{"formula": "reaction Ru(C6H6)(chd)* + O* → Ru(cyclo[CH2CHCHCHCHCH])(C6H6)* + OH* on Ru(10-15)", "case": "chd: 1,3-cyclohexadiene", "xc": "harmonic transition-state theory on RPBE//rev-vdW-DF2", "common logarithm of the rate constant of the forward reaction in s⁻¹ per site, at 200 °C and unit coverages": -3.8, "common logarithm of the rate constant of the forward reaction in s⁻¹ per site, at 300 °C and unit coverages": -0.8, "common logarithm of the rate constant of the forward reaction in s⁻¹ per site, at 400 °C and unit coverages": 1.3, "common logarithm of the rate constant of the back reaction in s⁻¹ per site, at 300 °C and unit coverages": -15.6}